At the PBEsol on HSE06 geometries level, a pair made of Si at the In position and Zn at the In position in cubic diindium trioxide (charge +1, spin 1/2, on the In site with 6 O at a mean 2.19 Å and the In site with 6 O at a mean 2.19 Å, about C1 symmetry, nucleus: In with 6 O at 2.14 to 2.41 Å, 2.19 Å from the atom with the most spin) (remark: a lower, rearranged state exists) shows a quadrupolar coupling constant C_Q of ¹¹⁵In of 201 MHz and an atomic spin population (Voronoi partitioning) of -0.001 electrons.